Simulation summary

Calculations on tetragonal KSn2Cl5 (#140) (at 4 GPa) with PBEsol yield a directional harmonic mean hole mass ⟨1/mh*⟩⁻¹ of 0.970 m0.

With r2SCAN, we obtain for monoclinic Si5GeN8 (#9) a directional harmonic mean hole mass ⟨1/mh*⟩⁻¹ of 1.412 m0.